Calculated properties

r²SCAN+rVV10 run on perovskite SrTiO3 with 1 Ti vacancy and 2 O vacancies in 8 formula units, lowest arrangement found, stress-free, space group P1 (remark: not checked against measurements) finished: O contribution to the valence band maximum = 0.93, Ti contribution to the valence band maximum = 0.06, CBM Ti fraction = 0.94
PBE0-D3(BJ)//ωB97X-D3(BJ) run on gaseous WO(NH2), name: amidooxotungsten (remark: not checked against measurements) finished: vertical ionisation energy (VIE) = 8.32 eV, vertical first electron affinity = 1.04 eV
r²SCAN run on non-crystalline Ga-Zn oxide of metal composition Ga:Zn = 1:1, Zn atom (bonded to 4 O; 3.83 Å from the defect) at an O vacancy holding one H (charge +1; as H on metal; the missing O was bonded to 3 Ga; nearest metals Ga at 1.7 Å, Ga at 2.0 Å, Ga at 2.7 Å, Zn at 3.2 Å and Zn at 3.2 Å) (remark: not checked against measurements; a learned potential made the glass; without the cell's charged background, about 0.2 eV higher per unit of positive charge; with the core hole its sign may differ) finished: initial-state ΔBE(Zn 1s) vs. the Zn mean in the defect-free film = 0.08 eV, Zn 1s binding energy shift in the initial-state approximation, relative to the same atom without the defect = -0.05 eV
LAK + defect scattering theory run on cubic Al3Sc in No. 221, C interstitial defect (remark: not checked against measurements) finished: dilute-limit defect resistivity per at.% = 13.9 μΩ cm per at.%
r²SCAN ΔSCF on r²SCAN+rVV10 geometries run on Si(100)-(2×1) with two Cl atoms per dimer, one at each end, Br atom (in Br3Hf; bonded to Hf; one of 3 alike) of reacted HfBr4 (split into Br3ClHf (with Cl from the slab, with no bond to the surface) and Br (on Si)), adsorbate coverage of 0.85 per nm² (remark: its lab check passed, but had no case like this; other products may be lower) finished: bromine 3d5/2 ionisation energy referred to the adsorbate-free surface's vacuum level after calibration against a single measured line = 75.29 eV
ωB97M-V/SMD//B3LYP-D4 run on intermediate in the aqueous cleavage of the Sn-N bond of Sn(OH)3-NHSn(OH)3 (a cluster model of the oxidised surface of a nitride of Sn) by F⁻, 3 further explicit waters, etchant at 1 mol/L, a path on which the metal first binds the new group; at this point: with the bond whole and a new group other than water on the metal finished: Sn-N WBO (bond to leaving group) = 0.50, intrinsic atomic orbital partial charge on the central tin atom = 1.95 e, q_IAO(leaving N) = -0.95 e, WBI(Sn–F, new bond) = 0.44
RPBE//rev-vdW-DF2 run on CH2CHNH2/NiSi(010) (Ni/Si-terminated, axis convention b < a < c) (remark: the same calculation in rev-vdW-DF2 missed its lab check) finished: adsorbate binding energy (negative = attractive) = -1.35 eV, E_form (ref. CH4(g), NH3(g), H2(g)) = 1.67 eV
B2GP-PLYP-D3(BJ)//ωB97X-D3(BJ) run on gas-phase dissociative ionization e⁻ + TiCpH → TiCp + H⁺ + 2 e⁻ (remark: not checked against measurements; a ground state's spin is unsure) finished: 0 K thermochemical limit for the reaction = 16.68 eV